Computed values

lead bismuth oxybromide [Cmcm] was studied in HSE06, of the electrons alone, at long wavelengths, where its linear birefringence equals 0.140 and its refractive index n equals 2.290.

Within DFT-r2SCAN, barium hydroxide iodide [R3m] is found to have a magnetic moment per atom of 0.00 μ_B/atom.

Within r2SCAN+rVV10, zinc indium telluride [I-42m] is found to have a mean atomic volume of 33.6 Å^3/atom.

Within DFT-HSE06, Ca<sub>3</sub>GeBr<sub>2</sub> [Immm] is found to have a calculated E<sub>g</sub> (direct) of 0.77 eV.

Within r2SCAN+rVV10, for the best-conducting or the mean polarisation, yttrium dibromide [I4/mmm] is found to have a photon energy at which the imaginary part of the interband dielectric function reaches 1 (highest-conductivity polarization or polarization average) of 0.88 eV and a first plasmon energy E<sub>p</sub> (best-conducting or mean polarisation) of 2.37 eV.

Within r2SCAN+U, CoAgBaF<sub>6</sub> [I-4] is found to have a magnetic moment per atom of 0.00 μ_B/atom.

Within DFT-PBEsol, SnInNaTe<sub>4</sub> [I-4] is found to have a mass per unit volume of 4.95 g/cm3.

lead metaborate [Pbcn] was studied in DFT-HSE06, where its calculated E<sub>g</sub> (direct) equals 4.91 eV and its calculated band-gap energy (incl. SOC) equals 4.36 eV.

Ga<sub>3</sub>PtSc<sub>2</sub> [P3m1] was studied in DFT-r2SCAN, where its magnetic moment per atom equals 0.00 μ_B/atom.

Within r2SCAN+rVV10, Cu<sub>2</sub>NaS<sub>2</sub> [Pnnm] is found to have a lowest plasma energy E<sub>p</sub> over electric-field directions of 1.12 eV, a solar-weighted absorptance of a planar surface of 62 %, a quasi-static Q<sub>LSPR</sub> (−ε<sub>1</sub>/ε<sub>2</sub>) at 633 nm of 0.00 and a reflectance (633 nm) of 37 %.

TiMgLi<sub>2</sub>O<sub>4</sub> [I-4] was studied in DD-r2SCANH, where its calculated bandgap energy equals 8.56 eV.

lithium hydrosulfide [Ama2] was studied in TASK, where its calculated bandgap energy equals 5.13 eV.